## gaseous ZrCl4(py)⁻, doublet, anion of: tetrachloro(pyridine)zirconium
ωB97X-D3(BJ) results
Hirshfeld spin population on the pyridine ligand: 0.83